Task: estimate the BEEF-vdW result for a neutral vacant Te site (Va_Te) (site 4 of 4) in a sheet of Ga₆Te₄SeS (60-atom cell) (remark: doubtful).
Answer: ionisation energy 5.63 eV

Q: What does LDA give for a (11-20)-oriented K₆O₂Se surface [P-31m, #162] (10.3 Å film)?
A: The ionisation energy is 1.83 eV.

Q: What does HSE06 give for a (010)-oriented ZrFe₂SrO₆ surface [Pmn2₁, #31] (11.0 Å film) (remark: not the ground state; doubtful: the cells may be in different spin or electronic states, so their differences needn't come from the stated change)?
A: The ionisation energy is 3.62 eV.

Task: estimate the HSE06 result for a nanosheet of ScTeI.
Answer: ionisation energy 5.72 eV

Task: estimate the EV93 result for the (11-20) surface of Sr2AsI [R-3m] (9.1 Å film).
Answer: ionisation energy 3.19 eV

Q: What does r²SCAN give for the (100) surface of HfVO4 [C2/m] (6.0 Å film)?
A: The ionisation energy is 5.49 eV.

Q: What does HLE17 give for a (001)-oriented TaZrN₃ surface [Pnma, #62] (12.0 Å film)?
A: The ionisation energy is 6.15 eV.

Q: What does HSE06 give for the (11-20) surface of U2SbN2 [P-3m1] (3.8 Å film)?
A: The ionisation energy is 4.04 eV.